At the r2SCAN meta-GGA level, MnSc2Zn3 (P6_3/mmc) shows a bulk modulus of 86 GPa.
At the r2SCAN shifted to the HSE06 gap level, Cd3F10Tl4 (I4/mmm) shows a refractive index extrapolated to infinite wavelength of 1.78, a high-frequency dielectric constant of 3.16, an index of refraction at 589 nm of 1.81, a long-wavelength Δn of 0.011, a birefringence value (Δn) at λ = 589 nm of 0.012 and a constringence of 31.
According to r2SCAN meta-GGA, AsCuNiS2 (Cmc2_1) has a 3d orbital population per Cu atom (occupied states) of 9.6, a centre of gravity of the occupied Cu 3d states with respect to the Fermi energy of -2.55 eV, a 3d orbital population per Ni atom (occupied states) of 8.7, a centre of gravity of the occupied Ni 3d states with respect to the Fermi energy of -2.89 eV, a 4s orbital population per As atom (occupied states) of 1.8 and a centre of gravity of the occupied As 4s states with respect to the Fermi energy of -11.39 eV.
At the HSE06 hybrid DFT level, Br5IRb2U (Cm) shows a calculated smallest direct gap of 2.99 eV.
According to r2SCAN meta-GGA, BaGaGeRh2 (I4mm) has a PDOS(E_F) of barium 5d orbitals per eV per atom of Ba of 0.37, a PDOS(E_F) of rhodium 4d orbitals per eV per atom of Rh of 0.30, a PDOS(E_F) of gallium 4s orbitals per eV per atom of Ga of 0.061, a PDOS(E_F) of gallium 4p orbitals per eV per atom of Ga of 0.25, a PDOS(E_F) of germanium 4s orbitals per eV per atom of Ge of 0.036 and a PDOS(E_F) of germanium 4p orbitals per eV per atom of Ge of 0.29.
At the r2SCAN+rVV10 level, Br2Cs2F4Pt (I4/mmm) shows an in-plane (ab) electron effective mass of 3.7 m0 and an electron effective mass along c of 0.15 m0.
According to r2SCAN+U, Eu2O4V (C2/m) has an interband ε_2 at 0.5 eV of 14, an interband ε_2 at 0.75 eV of 7.0, an interband ε_2 at 1 eV of 4.4, an interband ε_2 at 1.25 eV of 1.8, an interband ε_2 at 1.5 eV of 0.97 and an interband ε_2 at 2 eV of 0.31.
At the r2SCAN meta-GGA level, CoGa2Sc8 (C2/m) shows a largest sphere-integrated spin magnetisation of 1.23 μ_B.
At the r2SCAN+rVV10 level, At3CsV (P6_3/mmc) shows an average net Bader charge per Cs atom of 0.82 e, an average net Bader charge per V atom of 1.10 e and an average net Bader charge per At atom of -0.64 e.
At the HSE06 hybrid DFT level, CsGe (I4_1/acd) shows a calculated bandgap energy of 1.51 eV.
At the r2SCAN meta-GGA level, LaAg2In3 (Immm) shows a 5s orbital population per In atom (occupied states) of 1.2, a centre of gravity of the occupied In 5s states with respect to the Fermi energy of -5.48 eV, a 5p orbital population per In atom (occupied states) of 2.1 and a centre of gravity of the occupied In 5p states with respect to the Fermi energy of -2.66 eV.
At the r2SCAN meta-GGA level, MoSb2 (Cmc2_1) shows a minimum Mo–Sb interatomic distance of 2.78 Å.